r2SCAN ΔSCF on r2SCAN+rVV10 geometries gives a surface Ga atom (bonded to 3 O, and to Cl of the adsorbate; 0.1 Å below the adsorbate-free surface's top heavy atom; Ga-O 1.80 to 1.88 Å, Ga-adsorbate Cl 2.27 Å) beside reacted SiHCl3 (split into Cl2HSi (on Ga and O) and Cl (on Ga)) on beta-Ga2O3 (010) (clean surface) (θ = 0.73 nm⁻²) (remark: its lab check passed, but had no case like this; the surface is metastable, as it has a lower form; other products may be lower) a Ga 2p3/2 chemical shift referenced to the substrate's own Ga 2p3/2 line of 0.98 eV, an initial-state term of ΔEB(Ga 2p3/2) relative to the substrate line of 1.03 eV and a final-state contribution to the Ga 2p3/2 core-level shift relative to the substrate peak of -0.05 eV.